| Compound | Symmetry | Case | Method | Result |
|---|---|---|---|---|
| TiAl2 | Cmmm | (311) surface | DFT-r2SCAN | WF 4.47 eV |
| YAlH₆ | R3̄m, #166 | - | DFT-r2SCAN | theoretical min. direct gap 3.20 eV |
| Cd₂Zn₂AsPI₂ | Pc, #7 | - | r²SCANh | magnetization M 0.00 Bohr magnetons per atom |
| Na₃Li(SO₄)₂ | P1̄, #2 | - | r²SCAN+rVV10 | volume 11.5 Å³ per atom |